Simulation summary

* discandium carbide (Sc$_{2}$C) (P-3m1): r²SCAN, for the best-conducting or the mean polarisation (remark: above a zero of ε1 at 1.51 eV that is too damped to count) energy of the lowest plasmon for the best-conducting or the mean polarisation 12.35 eV